Computed values

Task: estimate the r2SCAN+rVV10//rev-vdW-DF2 result for the elementary step BI3* → BI2* + I* on B-covered Mo(110) with 23.2 preadsorbed B atoms per nm² (1.12 nm² cell) (remark: the same calculation in rev-vdW-DF2 missed its lab check on clean surfaces' barriers; an adsorbed state may be short-lived).
Answer: activation barrier relative to the adsorbed reactant 0.08 eV

Task: estimate the r2SCAN+rVV10//rev-vdW-DF2 result for cyclo[C(C(CH2)2)CH(O)CHC(CH2)CHCH]* → cyclo[C(C(CH2)2)CH(O)CHC(CH)CHCH]* + H* on Ru(0001) (remark: the same calculation in rev-vdW-DF2 missed its lab check).
Answer: activation barrier relative to the adsorbed reactant 1.00 eV

Q: What does r2SCAN+rVV10//rev-vdW-DF2 give for ring opening of adsorbed cyclo[CCCHCHCH] to CCHCHCHC* on Rh(211) (remark: the same calculation in rev-vdW-DF2 missed its lab check; the slab's lower magnetic state isn't used)?
A: The activation barrier relative to the adsorbed reactant is 0.44 eV.

Q: What does r2SCAN+rVV10//rev-vdW-DF2 give for the ring → chain transition of a C6 cluster adsorbed on the (111) face of Ir (chain-C6: a chain of bare carbon atoms, ring-C6: a ring of bare carbon atoms) (remark: the same calculation in rev-vdW-DF2 missed its lab check)?
A: The activation barrier relative to the adsorbed reactant is 1.47 eV.